the single-layer tool (HSE06, on r²SCAN+D4's structure) predicts that Bi2Po3 (C2/m) has an isolated monolayer bandgap (HSE06) of 0.97 eV.
HSE06 hybrid DFT gives Cu3Ga7Al4N4H12Se18 (C2) an isolated monolayer bandgap (HSE06) of 1.28 eV.
the single-layer tool (HSE06, on r²SCAN+rVV10's structure) predicts that Si7C7H (P-3m1) has an isolated monolayer bandgap (HSE06) of 2.70 eV.